| Crystal | Space group | Case | Functional | Remark | Result |
|---|---|---|---|---|---|
| CuAu-I ordered InGaAs2 | P-4m2 | Tc on Ga's site, net spin 1 μB at charge +1 and 0 μB at charge 0 | r2SCAN meta-GGA | such values missed their lab check | PL FWHM (0 K, hole capture, initial charge 0) 0.09 eV |
| amorphous WO3 with 4.1 OH per nm² (a model of tungsten's native oxide) | - | reaction [C4H12NSi]H* + Hf(NMe2)4 → [C4H12NSi]Hf(NMe2)3* + HNMe2 (Hf(NMe2)4 = tetrakis(dimethylamido)hafnium) at a full inhibitor layer of bis(dimethylamino)dimethylsilane (bound by SiMe2(NMe2)2 + 2 H* → SiC4H13N* + C2H7N; 2.0 per nm²), 1.46 nm² cell | r2SCAN+rVV10 | not checked against measurements; a structure isn't fully relaxed; from a constrained structure, not a true saddle; one patch of a glass that a learned potential made; the reference layer relaxed to a lower form | energy barrier with respect to the adsorbed state 1.19 eV |